When DyOCl in R-3m is calculated with r2SCAN+rVV10 (remark: 4f moments left out), the isolated-layer net areal moment density m/A is 0 μB per nm².